DFT results

formula & system & theory & result \\
\hline
an isolated pair of neutral Cr and Hg atoms & lowest electronic state found & scalar-relativistic r2SCAN & HOMO level at 2.2 Å separation -3.95 eV; HOMO level at 2.4 Å separation -4.04 eV; HOMO level at 2.6 Å separation -4.07 eV \\
an isolated pair of neutral Si and S atoms & lowest electronic state found & scalar-relativistic r2SCAN & HOMO level at 0.4 Å separation -6.44 eV; HOMO level at 0.45 Å separation -5.80 eV; HOMO level at 0.5 Å separation -5.03 eV; HOMO level at 0.6 Å separation -4.82 eV; HOMO level at 0.7 Å separation -4.26 eV; HOMO level at 0.8 Å separation -3.89 eV \\
pair of neutral Sc and Tl atoms in vacuum & minimum-energy electronic state among those found & scalar-relativistic r2SCAN & HOMO level at 0.7 Å separation -3.85 eV; HOMO level at 0.8 Å separation -2.97 eV; HOMO level at 0.9 Å separation -2.31 eV; HOMO level at 1 Å separation -3.56 eV; HOMO level at 1.1 Å separation -3.50 eV; HOMO level at 1.2 Å separation -3.24 eV \\
an isolated pair of neutral O and Hg atoms & lowest electronic state found & scalar-relativistic r2SCAN & HOMO level at 0.5 Å separation -6.67 eV; HOMO level at 0.6 Å separation -6.21 eV; HOMO level at 0.7 Å separation -5.96 eV; HOMO level at 0.8 Å separation -5.68 eV; HOMO level at 0.9 Å separation -5.49 eV; HOMO level at 1 Å separation -5.50 eV \\
an isolated pair of neutral Ti and Y atoms & lowest electronic state found & scalar-relativistic r2SCAN & HOMO level at 0.25 Å separation -3.41 eV; HOMO level at 0.3 Å separation -4.36 eV; HOMO level at 0.35 Å separation -4.67 eV; HOMO level at 0.4 Å separation -4.51 eV; HOMO level at 0.45 Å separation -4.24 eV; HOMO level at 0.5 Å separation -3.71 eV \\
pair of neutral Br and Zr atoms in vacuum & minimum-energy electronic state among those found & scalar-relativistic r2SCAN & HOMO level at 0.3 Å separation -3.85 eV; HOMO level at 0.35 Å separation -4.65 eV; HOMO level at 0.4 Å separation -4.52 eV; HOMO level at 0.45 Å separation -4.45 eV; HOMO level at 0.5 Å separation -3.14 eV; HOMO level at 0.6 Å separation -3.12 eV \\
pair of neutral As and Sn atoms in vacuum & minimum-energy electronic state among those found & scalar-relativistic r2SCAN & HOMO level at 2.2 Å separation -5.75 eV \\
an isolated pair of neutral Ar and Cd atoms & lowest electronic state found & scalar-relativistic r2SCAN & HOMO level at 0.7 Å separation -3.51 eV; HOMO level at 0.8 Å separation -3.56 eV; HOMO level at 0.9 Å separation -3.78 eV; HOMO level at 1 Å separation -3.88 eV; HOMO level at 1.1 Å separation -3.87 eV; HOMO level at 1.2 Å separation -3.84 eV \\
pair of neutral Rb and W atoms in vacuum & minimum-energy electronic state among those found & scalar-relativistic r2SCAN & HOMO level at 1.4 Å separation -3.61 eV; HOMO level at 1.5 Å separation -3.10 eV; HOMO level at 1.6 Å separation -2.74 eV; HOMO level at 1.8 Å separation -3.00 eV; HOMO level at 2 Å separation -3.32 eV; HOMO level at 2.2 Å separation -3.42 eV \\
pair of neutral Be and In atoms in vacuum & minimum-energy electronic state among those found & scalar-relativistic r2SCAN & HOMO level at 0.9 Å separation -5.76 eV; HOMO level at 1 Å separation -5.73 eV; HOMO level at 1.1 Å separation -5.66 eV; HOMO level at 1.2 Å separation -5.55 eV; HOMO level at 1.3 Å separation -5.41 eV; HOMO level at 1.4 Å separation -5.24 eV \\
pair of neutral P and Pd atoms in vacuum & minimum-energy electronic state among those found & scalar-relativistic r2SCAN & HOMO level at 2 Å separation -5.13 eV \\
pair of neutral He and Co atoms in vacuum & minimum-energy electronic state among those found & scalar-relativistic r2SCAN & HOMO level at 1.2 Å separation -4.29 eV; HOMO level at 1.3 Å separation -4.22 eV; HOMO level at 1.4 Å separation -3.99 eV; HOMO level at 1.5 Å separation -3.86 eV; HOMO level at 1.6 Å separation -3.72 eV; HOMO level at 1.8 Å separation -3.55 eV \\